When Cs2Cu2Cl3Br3 (Cm) (+0.8% uniaxial strain along [010]) is calculated with DFT-LDA, the largest spin moment on one atom is 0.000 μB. We ran GGA-PBEsol on 4H-zinc sulfide (P6_3mc) (initial structure: P63mc, variant 1) and found that its formation energy is -0.8 eV/atom. In the lab, ZnS (zinc blende, F-43m) shows a formation enthalpy of -49.2 kcal/mol (298 K).